Compound, Symmetry, Method, Formation energy [eV per atom]
SnGeSSe, R3m, DFT (r2SCAN), -0.28